First-principles data

Q: What does DFT (r2SCAN) give for Mg1 O6 Sn4 Zn1 [Pm]?
A: The hole eff. mass (directional harmonic avg.) is 0.584 m_0, the 50th-percentile optical transition energy is 4.208 eV and the mixing energy relative to Sn2ZnO3 and Sn2MgO3 in the Pmn21 structure is 0.819 meV/atom.

Task: estimate the rVV10 result for a sheet of MgSb2F8 [C2/m] (2 layers).
Answer: hole eff. mass (directional harmonic avg.) 2.427 m_0

Q: What does DFT-PBEsol give for Be2HgZnS4 [Cm]?
A: The hole eff. mass (directional harmonic avg.) is 0.480 m_0, the GH is 35.25 GPa, the VRH Young's modulus is 91.93 GPa, the νH is 0.304 and the longitudinal sound velocity vl (polycrystalline) is 5.121 km/s.

Q: What does DFT-PBEsol give for Ga1 Ir1 Mg1 Ti1 [F-43m]?
A: The hole eff. mass (directional harmonic avg.) is 0.705 m_0, the GH is 60.39 GPa, the VRH Young's modulus is 161.0 GPa, the elastic tensor component C11 is 189.8 GPa and the elastic tensor component C12 is 146.2 GPa.

Q: What does DFT (r2SCAN) give for Cs4Ba2Cl4IBr3 [Amm2] (remark: doubtful)?
A: The hole eff. mass (directional harmonic avg.) is 2.988 m_0.

Task: estimate the mBJ result for Ga10AlInSb8As4 [P1].
Answer: hole eff. mass (directional harmonic avg.) 0.129 m_0

Q: What does DFT (r2SCAN) give for Pb6 S1 Se3 Te2 [C2/m] (remark: doubtful)?
A: The hole eff. mass (directional harmonic avg.) is 0.138 m_0.

Task: estimate the r²SCAN+D3(BJ) result for a freestanding sheet of As2 O1 S2 [P1] (1-layer).
Answer: hole eff. mass (directional harmonic avg.) 1.470 m_0

Task: estimate the r²SCAN+D3(BJ) result for a freestanding sheet of ordered InTe0.5Se0.5 [Cm] (1-layer).
Answer: hole eff. mass (directional harmonic avg.) 0.846 m_0

Task: estimate the r²SCAN+SOC result for At6 Rb2 Te1 [I4/m] (remark: doubtful).
Answer: hole eff. mass (directional harmonic avg.) 0.733 m_0

Q: What does PBEsol+D3 give for I4 P1 Sb3 Zn4 [Cm]?
A: The hole eff. mass (directional harmonic avg.) is 0.234 m_0 and the mixing energy relative to ZnSbI and ZnPI in the Cmcm structure is 4.510 meV/atom.

Q: What does DFT-PBEsol give for Ag1 La1 Se3 Sr1 [P21/m]?
A: The hole eff. mass (directional harmonic avg.) is 0.440 m_0.

Task: estimate the DFT-PBEsol result for Bi1 Ge1 O5 Sb1 [Cm] (remark: doubtful).
Answer: hole eff. mass (directional harmonic avg.) 3.017 m_0

Task: estimate the hybrid DFT (HSE06) result for Ag2 In1 S4 Tl1 [I-4].
Answer: hole eff. mass (directional harmonic avg.) 0.331 m_0 and mixing energy relative to AgInS2 and AgTlS2 in the I-42d structure 0.843 meV/atom

Q: What does PBEsol+D3(BJ) give for Ca2 Cl2 S1 [R-3m]?
A: The hole eff. mass (directional harmonic avg.) is 0.979 m_0.

Q: What does r²SCAN+rVV10 give for Nb3 O10 V1 [Pm] (remark: doubtful)?
A: The hole eff. mass (directional harmonic avg.) is 3.431 m_0.

Q: What does hybrid DFT (HSE06) give for As1 Na2 Pb4 Rb2 Sb3 [Cm]?
A: The hole eff. mass (directional harmonic avg.) is 0.372 m_0 and the mixing energy relative to RbNaPb2As2 and RbNaPb2Sb2 in the P3m1 structure is 3.370 meV/atom.

Task: estimate the hybrid DFT (HSE06) result for Be2 Mg4 S3 Se2 Te1 [Cm].
Answer: hole eff. mass (directional harmonic avg.) 0.512 m_0 and mixing energy relative to BeMg2Te2Se and BeMg2SeS2 in the Cm structure 58.48 meV/atom

Task: estimate the MS-PBEl result for Hf2SSe3 [P2/m].
Answer: hole eff. mass (directional harmonic avg.) 0.279 m_0

Q: What does TASK give for Pb4SSe3 [P21/m] (remark: doubtful)?
A: The hole eff. mass (directional harmonic avg.) is 0.173 m_0.

Q: What does PBEsol+D3 give for S3 Sn1 Zn1 [R-3]?
A: The hole eff. mass (directional harmonic avg.) is 0.534 m_0.

Task: estimate the TASK result for P7 Pt8 Sb5 Sr2 [P1] (remark: doubtful).
Answer: hole eff. mass (directional harmonic avg.) 0.332 m_0

Q: What does DFT (r2SCAN) give for Cd1 Mg1 S3 Zn1 [Imm2]?
A: The hole eff. mass (directional harmonic avg.) is 0.541 m_0.

Q: What does TASK give for Hg1 Se1 Sn1 [P3m1]?
A: The hole eff. mass (directional harmonic avg.) is 0.560 m_0.